First-principles data

| compound | system | functional | remark | result |
|---|---|---|---|---|
| tetragonal (P42/nmc) ZrO2 with Ca on 3.12% of the cation sites and compensating vacancies on 1.56% of the O sites | clamped to the polar phase's (001) plane at -1% biaxial strain, in its own lowest orientation, one quasi-random Zr31CaO63 cell | DFT (LDA) | the same calculation in r2SCAN+rVV10 missed its lab check | total energy relative to the ferroelectric orthorhombic (Pca2_1) film -3.2 meV per formula unit |
| amorphous MoO3 with 4.1 OH per nm² (a model of molybdenum's native oxide), carrying the product of Mo(CO)6 → Mo(CO)5* + CO | reaction Mo(CO)5* + H2 → Mo(CO)5(H2) (which leaves the surface), A = 1.46 nm², P = 10 Pa | transition-state theory on r2SCAN+rVV10 | not checked against measurements; from a constrained structure, not a true saddle; one patch of a glass that a learned potential made; the precursor's own reaction is doubtful; with estimated vibrations | Arrhenius Ea of the reaction from the adsorbed state at 250 °C 0.68 eV; log10(A / s⁻¹) for the reaction from the adsorbed state at 250 °C 12.3; log10(k/s⁻¹) from the adsorbed state at 250 °C 5.8; log10 of the reactive sticking probability at 250 °C -7.3 |
| CH3C(CH2)NH2* → CH2C(CH2)NH2* + H* on the Al-terminated θ-CuAl2(001) surface | - | harmonic transition-state theory on RPBE//rev-vdW-DF2 | - | log10 of the forward rate coefficient in s⁻¹ at 200 °C -0.3; log10 of the forward rate coefficient in s⁻¹ at 300 °C 2.2; log10 of the forward rate coefficient in s⁻¹ at 400 °C 3.9; log10(k_rev/s⁻¹) at 300 °C, per site at unit coverages 4.4; log10 of the probability of reaction per surface impingement from the gas at 300 °C -9.0 |
| polar orthorhombic (Pca21) HfO2 with Al on 6.25% of the cation sites, Sc on 6.25% of the cation sites and compensating vacancies on 3.12% of the O sites | stress-free, one quasi-random Hf28Al2Sc2O62 cell, single domain, axis 1 the long one and 3 along the polarization as counted from fluorite | DFT-PBEsol | not checked against measurements; uncertain, as one strain is very soft; functionals disagree widely | d33 10.0 pm/V |
| the reaction CCHCHCHCHC* → CHCHCHC* + CHC* on Si-terminated C54-TiSi2(111) | - | RPBE//rev-vdW-DF2 | not checked against measurements; the surface itself rearranges | reaction energy with each species adsorbed separately 0.52 eV |
| dissociation of adsorbed Ti(NH)Cl3 into adsorbed Ti(NH)Cl2 and Cl on the N/Ti-terminated TiN(100) surface | - | optB88-vdW//rev-vdW-DF2 | the same calculation in rev-vdW-DF2 missed its lab check | reaction barrier measured from the adsorbed reactant 0.84 eV |
| grain boundary diffusion of B in bcc W along the Σ3(112)[1-10] symmetric tilt boundary | - | RPBE | the same calculation in r2SCAN missed its lab check | energy of B in the interstitial position above its ground-state configuration there 0.00 eV |
| otherwise bare Si(001)-(2×1) | reaction GeH2* → GeH* + H* (decomposition of an adsorbed fragment; the group's H moves to a surface Si atom that is two bonds from its site) bridging the two atoms of one dimer (Si and Si), lateral cell area of 2.36 nm² | r2SCAN+rVV10 | the path was followed in a higher electronic state | difference in zero-point energy between products and reactants (products minus reactants) -0.01 eV |